Calculated properties

Formula & Space group & System & Method & Result \\
\hline
PbSi7C8 & P3m1, #156 & - & PET-OMat-S (machine-learned potential) & lowest optical phonon at the zone centre (negative if imaginary) 57.19 cm⁻¹ \\
Rb3TaO8 & I-42m, #121 & - & PBEsol & lowest optical phonon at the zone centre (negative if imaginary) 32.86 cm⁻¹; mean electronic relative permittivity 2.787; long-wavelength refractive index (mean over directions) 1.669; birefringence (extraordinary less ordinary index) 0.007 \\
rutile tin(IV) oxide & P4_2/mnm, #136 & +3% biaxial (001) strain at constant perpendicular cell length & MACE-MPA-0 (machine-learned potential) & lowest optical phonon at the zone centre (negative if imaginary) 133.7 cm⁻¹ \\
Pb2HfZrO6 & P4mm, #99 & - & SevenNet-l3i5+D3(BJ) (machine-learned potential) & lowest optical phonon at the zone centre (negative if imaginary) -58.65 cm⁻¹ \\